Calculated properties

SnSi5(100) surface in I-4m2, 7.9 Å thick hydrogen-passivated film
functional: PET-MAD-S 1.6 (machine-learned potential)
surface energy referenced to the bulk and molecular H2: 0.252 J m-2

ordered Cd0.625Hg0.25Zn0.125Se in P1
functional: hybrid DFT (HSE06)
calculated largest energy gap near the Fermi level: 1.112 eV
calculated energy of the lowest unoccupied state relative to the highest occupied state: 1.112 eV

gallium(III) nitride, (110) film, thickness ≈ 11 Å, Al substituted for the outermost Ga
functional: MS2
electron affinity: 3.70 eV

InYN2 in P4/mmm
functional: DFT-PBEsol
mean atomic volume: 13.5 Å³/atom